| Compound | Symmetry | System | Method | Electron affinity [eV] |
|---|---|---|---|---|
| ordered InSe0.5S0.5 | P-3m1 | two-dimensional (2D) nanosheet, 2 layers | HSE06 | 4.41 |
| Sc2S3 | C2/m | (010) surface, 16.4 Å film | r²SCAN+rVV10 | 4.28 |
| ZrSn3Se8 | P-3m1 | two-dimensional (2D) nanosheet, 2 layers | HSE06 | 5.66 |
| YBiO2Cl2 | - | two-dimensional (2D) nanosheet | RPBE | 2.93 |
| 4H-carborundum | - | (10-10) facet, 8.0 Å film, hydrogen-capped | revPBE+D3(BJ) | 2.17 |
| 6H-cadmium diiodide | P-3m1 | two-dimensional (2D) nanosheet, 1 layer | PBE+D3(BJ) | 3.84 |
| diamond cubic Si | Fd-3m | (001) surface, 5.4 Å film, hydrogen-capped | LDA | 3.47 |
| ordered Ga0.8Al0.2Sb | Imm2 | (100) facet, 4.3 Å film | LDA | 3.97 |